## rhombohedral RhSr4O6 (space group R-3c, no. 167)
DFT-HSE06 results
high-frequency dielectric constant ε∞: 4.36
n: 2.09
birefringence magnitude: 0.029
reflectivity below the band gap: 0.124
electronic polarizability αe: 20.4 Å³ per formula unit

## In2HfF6 (space group P-3m1)
r2SCAN and r2SCAN+rVV10 results
high-frequency dielectric constant ε∞: 3.34
ionic permittivity: 26.1
n: 1.83
birefringence magnitude: 0.139
reflectivity below the band gap: 0.086
electronic polarizability αe: 16.3 Å³ per formula unit